Simulation summary

Ru2Si3 (space group Pbcn), (010) surface, ending in Ru over 2 Si and Ru by r²SCAN => work function 4.48 eV
Tb2FeGa8 (space group P4/mmm), (100) surface, ending in 5 Ga over Tb2FeGa3 by r²SCAN => work function 4.41 eV
magnesium nickel phosphide Mg₂Ni₃P (space group No. 166), (011̄2) surface, top layer Mg, then 2 Ni by r²SCAN => work function 3.57 eV
nickel vanadium sulfide NiV₂S₄ (space group No. 12), (100) surface, top layer S, then S and V by r²SCAN => work function 6.05 eV
RhSbO4 (space group I41md), (101) surface, ending in half a plane of Sb over O by r²SCAN => work function 5.13 eV
Ti₄O₃N(210) slab (space group No. 221), top layer half a plane of Ti₂O₂, then Ti₂ON by r²SCAN => work function 3.12 eV
chromium titanium sulfide CrTi₂S₆ (space group No. 12), (401̄) surface, top layer S, then Ti by r2SCAN+rVV10 => work function 5.47 eV
CrNiAs2 (space group Pnnm), (110) surface, ending in As over 2 Ni by r²SCAN => work function 5.30 eV